First-principles data

amorphous In-Zn oxide (In:Zn = 2:1), O atom (bonded to 1 In and 2 Zn; to 2 In and 2 Zn without the defect; 3.39 Å from the defect) at an O vacancy holding two H (charge +2; as one H on metal and a hydroxyl; the missing O was bonded to 1 In and 2 Zn; nearest metals Zn at 1.7 Å, In at 2.1 Å, Zn at 2.5 Å, In at 3.4 Å and In at 3.5 Å) by r2SCAN meta-GGA (remark: such values missed their lab check; a learned potential made the glass) -> quadrupole coupling C_Q of ¹⁷O 4.70 MHz, field-gradient asymmetry η 0.80
amorphous In-Ga-Zn-O (In:Ga:Zn = 2:1:3), O atom (bonded to 1 In, 1 Ga and 1 Zn; to 1 In, 1 Ga and 2 Zn without the defect; 2.63 Å from the defect) at an O vacancy holding one H (charge +1; as H on metal; the missing O was bonded to 2 In, 1 Ga and 1 Zn; nearest metals Ga at 1.7 Å, In at 2.2 Å, In at 2.5 Å, Zn at 2.5 Å and Ga at 3.2 Å) by HSE06 on r2SCAN geometries (remark: such values missed their lab check; a learned potential made the glass) -> quadrupole coupling C_Q of ¹⁷O 5.44 MHz
amorphous In-Ga-Zn oxide (In:Ga:Zn = 1:2:1), O atom (bonded to 3 Ga; to 2 Ga and 1 Zn without the defect; 1.64 Å from the defect) at an O vacancy with one H 3.9 Å away (charge -1; as H on metal; the missing O was bonded to 2 Ga and 1 Zn; the metals nearest to the vacant site are Ga at 1.3 Å, Ga at 2.1 Å, In at 2.1 Å, Ga at 3.3 Å and Ga at 3.4 Å) by HSE06 on r2SCAN geometries (remark: such values missed their lab check; a learned potential made the glass; metals trap two of the electrons, and in HSE06 such forms are almost never as stable as charge +1) -> quadrupole coupling C_Q of ¹⁷O 6.39 MHz
amorphous In-Zn-O with In:Zn = 1:3, O atom (bonded to 2 In and 2 Zn; 3.39 Å from the defect) at an O vacancy with one H 3.7 Å away (charge -1; as H on metal; the missing O was bonded to 4 Zn; the metals nearest to the vacant site are Zn at 1.3 Å, Zn at 1.7 Å, Zn at 1.7 Å, Zn at 2.8 Å and In at 3.3 Å) by HSE06 on r2SCAN geometries (remark: such values missed their lab check; a learned potential made the glass; it may ionize in a larger cell; metals trap two of the electrons, and in HSE06 such forms are almost never as stable as charge +1; includes a lasting rearrangement of the glass) -> quadrupole coupling C_Q of ¹⁷O -1.48 MHz
amorphous In-Ga-O with In:Ga = 2:1, O atom (bonded to 1 In and 2 Ga at 1.86 to 2.15 Å) (the higher in coupling of 2 such), pristine, quenched model 4 by HSE06 on r2SCAN geometries (remark: such values missed their lab check; a learned potential made the glass) -> quadrupole coupling C_Q of ¹⁷O 6.49 MHz
amorphous In-Ga-O with In:Ga = 3:1, O atom (bonded to 4 In; to 3 In and 1 Ga without the defect; 2.51 Å from the defect) at interstitial H (charge -1; as a hydroxyl; nearest metals In at 2.5 Å, In at 2.5 Å, In at 2.6 Å, In at 2.8 Å and In at 3.2 Å) by LAK on r2SCAN geometries (remark: such values missed their lab check; a learned potential made the glass; metals trap two of the electrons, and in HSE06 such forms are almost never as stable as charge +1; includes a lasting rearrangement of the glass) -> quadrupole coupling C_Q of ¹⁷O 1.70 MHz
amorphous In-Ga-Zn-O (In:Ga:Zn = 1:4:1), O atom (bonded to 3 Ga and 1 Zn; to 3 Ga without the defect; 3.95 Å from the defect) at an O vacancy holding two H (charge +2; as one H on metal and a hydroxyl; the missing O was bonded to 1 In, 1 Ga and 1 Zn; nearest metals Ga at 2.0 Å, In at 2.2 Å, Zn at 2.2 Å, Ga at 3.2 Å and Ga at 3.8 Å) by r2SCAN meta-GGA (remark: such values missed their lab check; a learned potential made the glass) -> quadrupole coupling C_Q of ¹⁷O 3.80 MHz, field-gradient asymmetry η 0.54
amorphous In-Ga-Zn-O (In:Ga:Zn = 4:1:1), O atom (bonded to 1 In and 2 Zn; 3.69 Å from the defect) at an O vacancy with one H 3.2 Å away (charge -1; as H on metal; the missing O was bonded to 2 In, 1 Ga and 1 Zn; the metals nearest to the vacant site are Ga at 1.5 Å, In at 1.9 Å, In at 2.1 Å, Ga at 3.7 Å and In at 3.8 Å) by r2SCAN meta-GGA (remark: such values missed their lab check; a learned potential made the glass; it may ionize in a larger cell; metals trap two of the electrons, and in HSE06 such forms are almost never as stable as charge +1; includes a lasting rearrangement of the glass) -> quadrupole coupling C_Q of ¹⁷O 4.69 MHz, field-gradient asymmetry η 0.18
amorphous Ga2O3, O atom (bonded to 3 Ga; 2.75 Å from the defect) at an O vacancy holding one H (charge +1; as H on metal; the missing O was bonded to 3 Ga; nearest metals Ga at 1.7 Å, Ga at 1.9 Å, Ga at 2.8 Å, Ga at 2.9 Å and Ga at 3.2 Å) by LAK on r2SCAN geometries (remark: such values missed their lab check; a learned potential made the glass) -> quadrupole coupling C_Q of ¹⁷O 5.36 MHz
amorphous In-Zn-O with In:Zn = 1:2, O atom (bonded to 1 In and 4 Zn; to 1 In and 3 Zn without the defect; 3.79 Å from the defect) at an O vacancy holding one H (charge +1; as H on metal; the missing O was bonded to 3 In and 2 Zn; nearest metals Zn at 1.9 Å, In at 2.1 Å, In at 2.5 Å, In at 2.7 Å and Zn at 2.7 Å) by LAK on r2SCAN geometries (remark: such values missed their lab check; a learned potential made the glass) -> quadrupole coupling C_Q of ¹⁷O 2.00 MHz
amorphous In-Ga-Zn oxide (In:Ga:Zn = 1:3:6), O atom (bonded to 2 Ga and 1 Zn; 3.78 Å from the defect) at an O vacancy (charge +2; the missing O was bonded to 1 In and 3 Zn; nearest metals Zn at 2.0 Å, Zn at 2.0 Å, In at 2.4 Å, Zn at 2.5 Å and Zn at 2.9 Å) by LAK on r2SCAN geometries (remark: such values missed their lab check; a learned potential made the glass) -> quadrupole coupling C_Q of ¹⁷O 4.43 MHz
amorphous In-Ga-O with In:Ga = 1:5, O atom (bonded to 4 In at 2.08 to 2.55 Å), pristine, quenched model 3 by r2SCAN meta-GGA (remark: such values missed their lab check; a learned potential made the glass; the sign means little, as η is near 1) -> quadrupole coupling C_Q of ¹⁷O -3.96 MHz, field-gradient asymmetry η 0.93
amorphous Ga-Zn-O with Ga:Zn = 2:1, O atom (bonded to 2 Ga and 1 Zn; 3.63 Å from the defect) at an O vacancy (charge 0; the missing O was bonded to 2 Ga and 1 Zn; nearest metals Ga at 1.5 Å, Ga at 1.7 Å, Zn at 2.6 Å, Zn at 3.2 Å and Ga at 3.6 Å) by r2SCAN meta-GGA (remark: such values missed their lab check; a learned potential made the glass) -> quadrupole coupling C_Q of ¹⁷O 5.74 MHz, field-gradient asymmetry η 0.15
amorphous In2O3, O atom (bonded to 3 In; 2.61 Å from the defect) at interstitial H (charge +1; as a hydroxyl; nearest metals In at 2.6 Å, In at 2.6 Å, In at 2.6 Å, In at 2.7 Å and In at 2.8 Å) by LAK on r2SCAN geometries (remark: such values missed their lab check; a learned potential made the glass) -> quadrupole coupling C_Q of ¹⁷O 3.54 MHz
amorphous In-Ga-O with In:Ga = 1:2, O atom (bonded to 3 In and 1 Ga at 1.90 to 2.28 Å), pristine, quenched model 7 by HSE06 on r2SCAN geometries (remark: such values missed their lab check; a learned potential made the glass) -> quadrupole coupling C_Q of ¹⁷O 2.16 MHz
amorphous In-Zn oxide (In:Zn = 5:1), O atom (bonded to 3 In at 2.07 to 2.14 Å), defect-free, quenched sample 7 by HSE06 on r2SCAN geometries (remark: such values missed their lab check; a learned potential made the glass) -> quadrupole coupling C_Q of ¹⁷O 4.04 MHz